Computed values

At the optB88-vdW level, the (010) facet of ordered W₀.₆Mo₀.₄ [#69] (thickness t = 6.7 Å) shows a work function of 4.99 eV.